{"formula": "Sr2Mg2PdPtSi4", "sg": "C222", "case": "under biaxial strain of +0.75% in the (100) plane", "xc": "r²SCAN", "DOS near E_F (about ±0.2 eV) [states/eV per atom]": 0.306, "strain energy per atom [meV per atom]": 1.122, "half-trace of the in-plane stress tensor (compression negative) [GPa]": 1.288}
{"formula": "Au2NiIn intermetallic", "sg": "I-4m2", "xc": "HSE", "DOS near E_F (about ±0.2 eV) [states/eV per atom]": 0.334, "average Fermi velocity [10⁵ m/s]": 9.050}
{"formula": "NdRuSi3", "sg": "I4mm", "xc": "r²SCAN", "DOS near E_F (about ±0.2 eV) [states/eV per atom]": 0.427, "spin polarization P close to the Fermi level [%]": 6.92, "max. atomic spin moment m_s [μ_B]": 3.111}
{"formula": "NbPd2 intermetallic", "sg": "I4/mmm", "xc": "GGA-PBEsol", "DOS near E_F (about ±0.2 eV) [states/eV per atom]": 0.717, "average Fermi velocity [10⁵ m/s]": 3.253}
{"formula": "C54 titanium disilicide", "xc": "vdW-DF3-opt1", "DOS near E_F (about ±0.2 eV) [states/eV per atom]": 0.371}
{"formula": "MoGeSi", "sg": "F222", "xc": "LAK", "DOS near E_F (about ±0.2 eV) [states/eV per atom]": 0.245}
{"formula": "barium indium oxide Ba3InO", "sg": "Pm-3m", "xc": "HSE", "DOS near E_F (about ±0.2 eV) [states/eV per atom]": 0.893}
{"formula": "Fe5SiAs", "sg": "P4/mmm", "case": "-3% biaxial strain in the (001) plane", "xc": "DFT-LDA", "DOS near E_F (about ±0.2 eV) [states/eV per atom]": 1.314, "spin polarization P close to the Fermi level [%]": -54.55, "max. atomic spin moment m_s [μ_B]": 1.895}
{"formula": "WCu intermetallic", "sg": "P63/mmc", "xc": "HSE", "DOS near E_F (about ±0.2 eV) [states/eV per atom]": 0.717, "average Fermi velocity [10⁵ m/s]": 3.392}
{"formula": "VMoAs2", "sg": "P-3m1", "case": "on the lattice of VMoP2", "xc": "SCAN+rVV10", "DOS near E_F (about ±0.2 eV) [states/eV per atom]": 0.462, "average Fermi velocity [10⁵ m/s]": 3.962}
{"formula": "Ti3Ir2AuGa2Al", "sg": "Amm2", "xc": "SOGGA11", "DOS near E_F (about ±0.2 eV) [states/eV per atom]": 0.508}
{"formula": "GeSn8C", "sg": "R3m", "xc": "GGA-PBEsol", "DOS near E_F (about ±0.2 eV) [states/eV per atom]": 0.228}